Computed values

Within r2SCAN meta-GGA, an O atom (bonded to 2 In and 1 Ga; 3.32 Å from the defect) at interstitial H (charge -1; as H on metal; nearest metals Zn at 1.7 Å, In at 1.9 Å, In at 3.4 Å, Zn at 3.5 Å and Ga at 3.5 Å) in amorphous InGaZnO4 of low density (4.75 g/cm³) (remark: such values missed their lab check; a learned potential made the glass; usually not the lowest form at this charge; includes a lasting rearrangement of the glass) is found to have a ¹⁷O quadrupole coupling C_Q (eQV_zz/h) of -5.25 MHz and an asymmetry parameter η of the electric field gradient tensor of 0.83.